1. amorphous Ga-Zn oxide (Ga:Zn = 1:1), O atom (bonded to 2 Ga and 1 Zn; 2.93 Å from the defect) at interstitial H (charge -1; as H on metal; nearest metals Ga at 1.6 Å, Zn at 1.7 Å, Zn at 2.7 Å, Ga at 2.7 Å and Ga at 3.2 Å): LAK on r2SCAN geometries (remark: such values missed their lab check; a learned potential made the glass; usually not the lowest form at this charge; includes a lasting rearrangement of the glass) oxygen-17 quadrupolar coupling C_Q 4.38 MHz
2. Si2N2O (space group Cmc21), C on N's site next to C on N's site, charge -1, spin 1/2, about C1 symmetry, nucleus: O with 2 Si at 1.61 to 1.63 Å, 2.79 Å from the atom with the most spin: HSE06 ¹⁷O A-tensor eigenvalue of smallest magnitude -10.7 MHz, ¹⁷O principal hyperfine coupling constant (middle by magnitude) -10.8 MHz, largest-magnitude principal value of the ¹⁷O hyperfine tensor -17.0 MHz, core correction A1c to the ¹⁷O Fermi-contact hyperfine coupling 1.26 MHz
3. OH-terminated SiO₂(101) (α-cristobalite, single silanols, 4.9 OH nm⁻²), etch step (*O)3SiF + HF(g) + H2O(g) → (*O)2SiF2 + *OH + H2O(g) (HF breaking the Si-O back bond, with H2O as the proton's relay; biaxially strained by -4%), 1.50 nm² surface cell: HSE06-D3(BJ)//r2SCAN+rVV10 with a CCSD(T) cluster correction (remark: r2SCAN+rVV10 missed its lab check on barriers; a better way to the gas may need less) overall Ea (max. rise from any state to a later one, incl. desorption) 1.58 eV
4. gaseous Cr(CO)5(CNMe), name: pentacarbonyl(methyl isocyanide)chromium: r2SCAN-D4//ωB97X-D3(BJ) (remark: the double hybrid and the other functionals disagree) vertical IE 7.86 eV
5. amorphous GaZnO_x (Ga/Zn = 2/1), O atom (bonded to 3 Ga; 2.96 Å from the defect) at interstitial H (charge -1; as a hydroxyl; nearest metals Ga at 2.4 Å, Ga at 2.4 Å, Ga at 2.6 Å, Ga at 2.9 Å and Ga at 3.0 Å): r2SCAN (remark: such values missed their lab check; a learned potential made the glass; metals trap two of the electrons; includes a lasting rearrangement of the glass) oxygen-17 quadrupolar coupling C_Q 4.42 MHz, ηQ 0.51
6. the reactant complex of the gas-phase reaction MoH2Cp2 + Si(NH2)(OSiH3)3 → MoH(NHSi(OSiH3)3)Cp2 + H2, singlet; second reactant: a molecular model of an amino group on oxide; surface modeled: silicon oxynitride: ωB97X-D3(BJ) r_Mo–H (bond cleaved in the reaction) 1.68 Å, Mayer bond order of the reaction's scissile Mo–H bond 0.84, r_H–N (bond cleaved in the reaction) 1.01 Å, Mayer bond order of the reaction's scissile H–N bond 0.88, separation of the molybdenum and nitrogen atoms between which the reaction forms a bond 4.01 Å, MBO of the Mo–N bond that forms in the reaction 0.00
7. 4H-SiC, pair made of oxygen at an interstitial site and a magnesium-for-silicon substitution, 4H, q = -1, Cs symmetry: RPBE at r2SCAN's lattice O-C bond distance at the defect site 1.366 Å
8. splitting of Al(CH₃)₃* into Al(CH₃)₂* and CH₃* on the (0001) face of ruthenium with preadsorbed oxygen at 9.8 × 10¹⁴ cm⁻², surface cell area 1.02 nm²: harmonic transition-state theory on optB88-vdW//rev-vdW-DF2 (remark: the same calculation in rev-vdW-DF2 missed its lab check on clean surfaces' barriers; any barrier to entering the layer is left out; no saddle, as the path falls straight to the products; may be too fast, as any rise to the separated fragments isn't counted) log10 of the reactive sticking coefficient at 300 °C, neglecting site blocking by the layer 0.0
9. bare Al(111) surface, C atom (in C2H6Al; bonded to 3 H and Al; one of 2 alike) of the adsorbed product of the step AlMe3 → AlMe2* + Me*, areal coverage of 0.91 per square nanometer: r2SCAN+rVV10 (remark: the product may have lower forms) shortest C–H bond 1.09 Å, maximum bond distance r_max(C–H) 1.10 Å, C–Al bond length 1.97 Å, perpendicular height above the outermost heavy atom of the adsorbate-free substrate 3.4 Å
10. the reaction Hdmap* → dmap* + H* on Al/Cu-terminated η2-CuAl(001) (axes b < c < a), Hdmap: 1-dimethylamino-2-propanol, dmap: 1-dimethylamino-2-propoxide: RPBE//rev-vdW-DF2 (remark: not checked against measurements) reaction energy relative to isolated adsorbed species, without coadsorbate interactions -0.95 eV
11. bare W(110) surface, C atom (in CO; bonded to O, and to 4 W of the surface) of the adsorbed product of the step Co(C5H5)(CO)* → Co(C5H5)* + CO* (earlier: CoCp(CO)2 dissociates at its bond to CO), areal coverage of 0.88 per square nanometer: r2SCAN ΔSCF on r2SCAN+rVV10 geometries (remark: not checked against measurements; the product may have lower forms) C 1s binding energy plus the adsorbate-free surface's work function, minus the 1s binding energy of C bonded to O and Co in gas-phase CoCp(CO)2 -3.19 eV, initial-state part of the C 1s shift (relative to C bonded to O and Co in gaseous CoCp(CO)2, after adding the adsorbate-free surface's work function) 0.30 eV, final-state (screening) part of the C 1s shift (relative to C bonded to O and Co in gaseous CoCp(CO)2, after adding the adsorbate-free surface's work function) -3.49 eV
12. β-Si₃N₄, vanadium-for-silicon substitution, charge -1, spin 1, about Cs symmetry, nucleus: Si with 4 N at 1.68 to 1.74 Å, 3.07 Å from the atom with the most spin: r2SCAN on HSE06 geometries net unpaired spin inside the atomic Voronoi polyhedron 0.007 electrons
13. SiH₃SiH₂ adsorbed on Ni-terminated δ-Ni₂Si(100) (axes b < a < c) precovered with 5.7 CO per nm², surface cell area 1.05 nm²: rev-vdW-DF2 (remark: this method missed its lab check on clean surfaces; the layer rearranges into a higher form than its reference, and a lower one may exist; a bond is so stretched that an adsorbate may be little more than its pieces) change in adsorbate binding energy from the clean surface (positive = weakened, negative = strengthened) 1.29 eV
14. diamond (C), sodium at an interstitial site, -1 charge state, 1 × 10²⁰ defects per cm³, at 300 K within the relaxation time approximation, excluding scattering by free carriers: HSE06 (partly with r2SCAN force constants) + T-matrix and Boltzmann transport (remark: the same calculation in r2SCAN missed its lab check on dopants that give free carriers; from a small supercell, whose images affect the defect strongly) 50% accumulation frequency of the lattice thermal conductivity 3.8 THz, phonon mean free path at 50% cumulative thermal conductivity 3000 nm
15. (001) facet of monoclinic-phase HfO₂, fluorinated to 7.6 bridging F per nm², C atom (bonded to 3 H and C; C-C 1.54 Å) of intact adsorbed ZnEt2, areal coverage of 0.95 per square nanometer: r2SCAN ΔSCF on r2SCAN+rVV10 geometries (remark: its lab check passed, but had no case like this; one of several forms of this termination; the surface is metastable, as it has a lower form) EB(C 1s) (adsorbate-free surface E_vac = 0, calibrated to one experimental line) 289.90 eV
16. otherwise clean (110)-oriented GaAs surface, reaction Cl* + H* → HCl(g) (recombinative desorption) at two bonded surface atoms (Ga-Cl and As-H), 1.35 nm² surface cell: r2SCAN+rVV10 (remark: this method missed its lab check on barriers) activation energy Ea 1.36 eV, barrier for the back reaction of the adsorbed products 0.37 eV
17. reaction of the HF₂⁻ anion with Sc(OH)₂(H₂O)–OSc(OH)₂(H₂O) (model compound for Sc₂O₃) that cleaves the Sc–O linkage in water, microsolvated by 3 extra waters, 1 mol/L etchant, metal binds the entering ligand first: PBE0-D3(BJ)/SMD//B3LYP-D4 (remark: this method missed its lab check; the metal has fewer neighbors than in many solids, so may react far more easily than its film; the metal may hold too few waters; ωB97M-V's barriers on metals are below measured ones; forms with a further bridge, which can be much lower, were left out) log10(k_Eyring/s⁻¹) per bond at 25 °C with 1 mol/L etchant 4.1
18. H₃PO₄ attack on a TaO(OH)₂-OTaO(OH)₂ cluster representing Ta₂O₅ with Ta–O bond rupture in aqueous medium, microsolvated by 4 extra waters, 1 mol/L etchant, metal binds the entering ligand first: PBE0-D3(BJ)/SMD//B3LYP-D4 (remark: this method missed its lab check; includes the metal's uptake of water; the metal may hold too few waters; forms with a further bridge, which can be much lower, were left out) Gibbs free energy of the third intermediate (bond intact, new non-water ligand on the metal) relative to the separated reactants at 25 °C -82.0 kJ mol⁻¹, relative Gibbs energy of TS4 (Ta-O bond breaking, 25 °C, separated reactants set to zero) -48.5 kJ mol⁻¹, Gibbs energy ΔG of the post-reactive complex relative to the reactants at infinite separation (25 °C) -68.8 kJ mol⁻¹
19. amorphous HfO₂/monolayer MoS₂ stack, S vacancy (charge 0; 1.5 Å into the monolayer MoS2 from the interface; nearest its centre are Mo at 2.3 Å, Mo at 2.4 Å and Mo at 2.5 Å) in a stack: PBEsol on HSE06+D3(BJ) geometries (remark: atoms' shifts narrowly missed their lab check; one small model of the interface) defect-induced initial-state S 2p binding-energy shift averaged over 2 atoms 3.2 Å from the defect center (higher-valued of 2 site types at that distance) 0.00 eV, initial-state O 1s XPS shift produced by the defect at a single atomic site 3.4 Å from its center 0.00 eV, change in Mo 3d binding energy on introducing the defect (initial-state model, 2-atom average at 3.9 Å from the defect centre) 0.02 eV, initial-state O 1s XPS shift produced by the defect at a single atomic site 3.9 Å from its center -0.01 eV, initial-state Hf 4f XPS shift produced by the defect at a single atomic site 4.0 Å from its center 0.01 eV, initial-state Mo 3d XPS shift produced by the defect at a single atomic site 4.1 Å from its center 0.01 eV
20. gaseous Cr(CO)4(PH3)⁻, anion of: tetracarbonyl(phosphine)chromium: ωB97M-V//ωB97X-D3(BJ) multiplicity of the electronic ground state 2
21. C₆H₆ on the (321) surface of molybdenum precovered with 16.2 oxygen atoms per nm², surface cell area 1.11 nm²: optB88-vdW//rev-vdW-DF2 (remark: the same calculation in rev-vdW-DF2 missed its lab check on clean surfaces; it binds differently on the clean surface) change in adsorbate binding energy from the clean surface (positive = weakened, negative = strengthened) 1.45 eV
22. amorphous In-Ga oxide (In:Ga = 2:1), In atom (bonded to 6 O at 2.04 to 2.48 Å), defect-free, quenched sample 8: r2SCAN with semicore states (remark: such values missed their lab check, which had only other elements; a learned potential made the glass) ¹¹⁵In quadrupole coupling C_Q (eQV_zz/h) -187 MHz
23. amorphous InGaZnO_x (In/Ga/Zn molar ratio 1/3/6), Zn atom (bonded to 5 O; 3.73 Å from the defect) at an O vacancy holding one H (charge -1; as H on metal; the missing O was bonded to 1 In, 1 Ga and 2 Zn; nearest metals Zn at 1.5 Å, Ga at 1.7 Å, Zn at 2.0 Å, In at 2.6 Å and Ga at 3.5 Å): r2SCAN (remark: not checked against measurements; a learned potential made the glass; metals trap two of the electrons, and in HSE06 such forms are almost never as stable as charge +1; without the cell's charged background, about 0.2 eV higher per unit of positive charge; with the core hole its sign may differ) initial-state Zn 1s core-level binding energy shift relative to the Zn average in the defect-free film -0.38 eV, initial-state zinc 1s core-electron binding energy minus that of the same atom without the defect -0.30 eV
24. cubic InAl₃P₄ (space group P4̄3m, No. 215), antimony-for-phosphorus substitution, ordered alloy: r2SCAN Bader charge of the Sb atom in charge state +1 -1.33 e, Bader charge of the Sb atom in charge state 0 -1.58 e